DFT (r2SCAN) run on MgPt2Ga2 (space group P-3m1), neutral point defect v_Ga, under gallium-rich conditions finished: ΔE_f = 2.24 eV
DFT (r2SCAN) run on Bi4O7 (space group P-1), neutral point defect v_Bi, under bismuth-rich conditions finished: ΔE_f = 5.12 eV
DFT (r2SCAN) run on DyFe6Ge6 (space group Cmcm), neutral Fe vacancy, Fe-rich finished: ΔE_f = 1.06 eV
hybrid DFT (HSE06) run on Y4Zr3O12 (space group P1), neutral point defect v_O, under oxygen-rich conditions finished: ΔE_f = 6.33 eV
DFT (r2SCAN) run on Hf3TiN4 (space group R-3m), neutral N vacancy, N-rich finished: ΔE_f = 3.31 eV
r2SCAN+rVV10 run on AgIn2AsS2 (space group I-4m2), neutral point defect v_In, under indium-rich conditions finished: ΔE_f = 3.43 eV
DFT (r2SCAN) run on Hf3CuN (space group Cmcm), neutral N vacancy, N-rich finished: ΔE_f = 4.72 eV
DFT (r2SCAN) run on NiGaAlO4 (space group P4122), neutral point defect v_O, under oxygen-rich conditions finished: ΔE_f = 4.95 eV
DFT (r2SCAN) run on NiPt3 (space group R-3m), neutral Ni vacancy, Ni-rich finished: ΔE_f = 1.36 eV
r2SCAN+U run on AgMn6(P3O10)(P2O7)2 (space group P21/m), neutral point defect v_O, under oxygen-rich conditions finished: ΔE_f = 4.05 eV
DFT (r2SCAN) run on NiTeO4 (space group P21/c), neutral point defect v_Ni, under nickel-rich conditions finished: ΔE_f = 4.84 eV
r2SCAN+rVV10 run on In3GaSnSb2Te (space group Cm), neutral point defect v_Te, under tellurium-rich conditions finished: ΔE_f = 2.56 eV
r2SCAN+rVV10 run on Sb2TeSe2 (space group R-3m), neutral point defect v_Sb, under antimony-rich conditions finished: ΔE_f = 0.98 eV
r2SCAN+U run on 1T-Li2MnO2, neutral point defect v_O, under oxygen-rich conditions finished: ΔE_f = 6.30 eV
HSE06+D3 run on beta-SnS (space group Cmcm), neutral S vacancy, S-rich finished: ΔE_f = 2.44 eV
DFT (r2SCAN) run on half-Heusler LiMgP, neutral point defect v_Li, under lithium-rich conditions finished: ΔE_f = 2.41 eV
DFT (r2SCAN) run on K4Be3O5 (space group C2/c), neutral point defect v_O, under oxygen-rich conditions finished: ΔE_f = 6.51 eV
DFT (r2SCAN) run on Cd3IrO6 (space group R-3), neutral O vacancy, O-rich finished: ΔE_f = 2.05 eV
DFT (r2SCAN) run on Sr3Ga4O9 (space group P-1), neutral O vacancy, O-rich finished: ΔE_f = 4.26 eV
DFT (r2SCAN) run on B1 LiBr, neutral point defect v_Li, under lithium-rich conditions finished: ΔE_f = 4.51 eV
r2SCAN+rVV10 run on Mg2HgTe3 (space group Cc), neutral point defect v_Te, under tellurium-rich conditions finished: ΔE_f = 2.23 eV
r2SCAN+rVV10 run on ZrS3 (space group P21/m), neutral point defect v_S, under sulfur-rich conditions finished: ΔE_f = 0.68 eV
DFT (r2SCAN) run on Ni3Pt7 (space group C2/m), neutral point defect v_Pt, under platinum-rich conditions finished: ΔE_f = 1.05 eV
DFT (r2SCAN) run on SrRh3Zn2 (space group P6/mmm), neutral point defect v_Zn, under zinc-rich conditions finished: ΔE_f = 2.29 eV